Simulation summary

CdZn4S4Se (R3m) by Stillinger-Weber (force field) => B_0 83 GPa
β-Ge3N4 by PET-OMat-S+D3(BJ) (machine-learned potential) => B_0 179 GPa [experiment: bulk modulus 218 GPa (β)]
Li2Sr6SbAsO12 (R-3) by MACE-MPA-0 (machine-learned potential) => B_0 94 GPa
Bi2ScSbS3Te3 (Cm, no. 8) by optB88-vdW => B_0 31 GPa
Si3Ge2Sn (P3m1, no. 156) by MACE-MPA-0 (machine-learned potential) => B_0 69 GPa
ZrWC (P3m1) by SevenNet-l3i5 (machine-learned potential) => B_0 192 GPa
GePb3C3Sn (Pmm2, no. 25) by MACE-MPA-0 (machine-learned potential) => B_0 79 GPa
CrMoO6 (Pmc2_1, no. 26) by PET-OMat-S (machine-learned potential) (remark: doubtful: it relaxed to a cell whose proportions differ from the given one's by over 8%) => B_0 10 GPa
ScHfRu2 (P4/mmm, no. 123) by PBE => B_0 168 GPa
Nb3C2N (P6322) by PET-OMAD-S (machine-learned potential) => B_0 292 GPa
ordered Sn0.2Si0.8C (P3m1, no. 156) by PET-OMat-S (machine-learned potential) => B_0 179 GPa
BiSbSTe2 (R3m, no. 160) by PBE+D3(BJ) => B_0 40 GPa